Computed values

Calculations on cubic La₃Cu₃Bi₄ [#220] with r2SCAN+rVV10 yield a bulk over shear modulus of 1.49, a longitudinal sound speed of 3.75 km/s, a transverse sound speed of 2.23 km/s, a mean sound speed of 2.47 km/s, a Debye temperature of 251 K and a minimum lattice thermal conductivity of 0.53 W/(m K). With r2SCAN, we obtain for tetragonal LaPt₃Ge [#107] (remark: metallic, and in good metals electrons carry most of the heat) a bulk over shear modulus of 2.98, a longitudinal sound speed of 4.05 km/s, a transverse sound speed of 1.95 km/s, a mean sound speed of 2.20 km/s, a Debye temperature of 244 K and a minimum lattice thermal conductivity of 0.62 W/(m K). Calculations on hexagonal Sc₆CoP₂ [#189] with r2SCAN (remark: metallic, and in good metals electrons carry most of the heat) yield a bulk over shear modulus of 1.78, a longitudinal sound speed of 6.44 km/s, a transverse sound speed of 3.65 km/s, a mean sound speed of 4.06 km/s, a Debye temperature of 454 K and a minimum lattice thermal conductivity of 1.1 W/(m K). With r2SCAN, we obtain for hexagonal Y₂CSe [#194] a bulk over shear modulus of 1.43, a longitudinal sound speed of 6.04 km/s, a transverse sound speed of 3.64 km/s, a mean sound speed of 4.02 km/s, a Debye temperature of 439 K and a minimum lattice thermal conductivity of 0.99 W/(m K). Calculations on monoclinic Mn₅Cr₃O₁₆ [#8] with r2SCAN+U yield a bulk over shear modulus of 1.69, a longitudinal sound speed of 7.51 km/s, a transverse sound speed of 4.32 km/s, a mean sound speed of 4.80 km/s, a Debye temperature of 658 K and a minimum lattice thermal conductivity of 1.9 W/(m K). With r2SCAN, we obtain for WC-type CrC [P-6m2] (remark: metallic, and in good metals electrons carry most of the heat) a bulk over shear modulus of 1.41, a longitudinal sound speed of 10.4 km/s, a transverse sound speed of 6.28 km/s, a mean sound speed of 6.94 km/s, a Debye temperature of 1026 K and a minimum lattice thermal conductivity of 3.1 W/(m K). With r2SCAN, we obtain for tetragonal HfRh₂Au [#123] (remark: metallic, and in good metals electrons carry most of the heat) a bulk over shear modulus of 2.08, a longitudinal sound speed of 4.85 km/s, a transverse sound speed of 2.62 km/s, a mean sound speed of 2.93 km/s, a Debye temperature of 347 K and a minimum lattice thermal conductivity of 0.89 W/(m K). Calculations on orthorhombic NiCoGeO₄ [#74] with r2SCAN+U yield a bulk over shear modulus of 2.39, a longitudinal sound speed of 7.28 km/s, a transverse sound speed of 3.77 km/s, a mean sound speed of 4.22 km/s, a Debye temperature of 580 K and a minimum lattice thermal conductivity of 1.8 W/(m K). With r2SCAN, we obtain for Sr2LaPt9 [R-3m] (remark: metallic, and in good metals electrons carry most of the heat) a bulk over shear modulus of 2.51, a longitudinal sound speed of 4.03 km/s, a transverse sound speed of 2.06 km/s, a mean sound speed of 2.30 km/s, a Debye temperature of 256 K and a minimum lattice thermal conductivity of 0.63 W/(m K). Calculations on orthorhombic Fe₅Co₆Si [#71] with r2SCAN (remark: metallic, and in good metals electrons carry most of the heat) yield a bulk over shear modulus of 1.70, a longitudinal sound speed of 6.70 km/s, a transverse sound speed of 3.85 km/s, a mean sound speed of 4.27 km/s, a Debye temperature of 567 K and a minimum lattice thermal conductivity of 1.6 W/(m K). Calculations on tetragonal ZrPdCu [#107] with r2SCAN (remark: metallic, and in good metals electrons carry most of the heat) yield a bulk over shear modulus of 2.82, a longitudinal sound speed of 5.03 km/s, a transverse sound speed of 2.47 km/s, a mean sound speed of 2.77 km/s, a Debye temperature of 326 K and a minimum lattice thermal conductivity of 0.86 W/(m K). With r2SCAN, we obtain for cubic Ni₂₁InB₂₀ [#221] (remark: metallic, and in good metals electrons carry most of the heat) a bulk over shear modulus of 2.23, a longitudinal sound speed of 7.12 km/s, a transverse sound speed of 3.77 km/s, a mean sound speed of 4.22 km/s, a Debye temperature of 614 K and a minimum lattice thermal conductivity of 1.9 W/(m K). With r2SCAN, we obtain for orthorhombic BaCaGaGe [#38] (remark: metallic, and in good metals electrons carry most of the heat) a bulk over shear modulus of 1.40, a longitudinal sound speed of 3.79 km/s, a transverse sound speed of 2.29 km/s, a mean sound speed of 2.53 km/s, a Debye temperature of 241 K and a minimum lattice thermal conductivity of 0.47 W/(m K). With r2SCAN, we obtain for Li2PtH2 [Immm] (remark: metallic, and in good metals electrons carry most of the heat) a bulk over shear modulus of 1.61, a longitudinal sound speed of 3.60 km/s, a transverse sound speed of 2.10 km/s, a mean sound speed of 2.33 km/s, a Debye temperature of 323 K and a minimum lattice thermal conductivity of 0.94 W/(m K). With r2SCAN, we obtain for orthorhombic Ba₃Au₃Zn₂ [#63] (remark: metallic, and in good metals electrons carry most of the heat) a bulk over shear modulus of 2.77, a longitudinal sound speed of 2.41 km/s, a transverse sound speed of 1.19 km/s, a mean sound speed of 1.33 km/s, a Debye temperature of 128 K and a minimum lattice thermal conductivity of 0.28 W/(m K). Calculations on C11H12OS2 [P-1] with r2SCAN+rVV10 yield a bulk over shear modulus of 2.45, a longitudinal sound speed of 3.52 km/s, a transverse sound speed of 1.81 km/s, a mean sound speed of 2.03 km/s, a Debye temperature of 279 K and a minimum lattice thermal conductivity of 0.85 W/(m K).